Calculated properties

formula  symmetry  method  calculated bandgap [eV]
MgCdZnTe3  P63mc  HSE12  2.17